Formula, Space group, Case, Functional, Remark, Result
V₃Sn, P6₃/mmc, lattice parameters set to Mn₃Sn values, GGA-PBEsol, -, density of states within about 0.2 eV of the Fermi energy 1.283 states/eV per atom
BiSe, P6₃/mmc, -, PBE+rVV10L, doubtful, density of states within about 0.2 eV of the Fermi energy 0.561 states/eV per atom; average band velocity magnitude at EF 6.615 10⁵ m/s